First-principles data

We ran r2SCAN ΔSCF on the Na_Cd–Cl_Te complex in sphalerite-type CdTe (charge 0, atom: Cl with 1 Na at 2.69 Å and 3 Cd at 2.86 to 2.88 Å, part of the defect) (remark: such values missed their lab check, which had only other elements) and found that its Cl 2p BE shift referenced to the chlorine-on-tellurium defect with charge +1 is -0.07 eV, its initial-state contribution to the Cl 2p core-level shift relative to substitutional Cl on the Te site in charge state +1 is -0.28 eV and its final-state contribution to the Cl 2p core-level shift relative to Cl on the Te site in charge state +1 is 0.21 eV.
We ran HSE06 ΔSCF on r2SCAN geometries on Cl on O's site next to Zn on Ga's site in β-Ga2O3 (space group C2/m) (charge 0, on the O site with 3 Ga at 1.84 to 1.94 Å and the Ga site with 4 O at 1.84 to 1.87 Å, atom: Cl with 2 Ga at 2.34 to 2.35 Å, 1 Zn at 2.35 Å and 5 O at 2.87 to 2.90 Å, part of the defect) (remark: such values missed their lab check, which had only other elements) and found that its Cl 2p BE shift referenced to the chlorine-on-oxygen defect with charge +1 is -0.75 eV.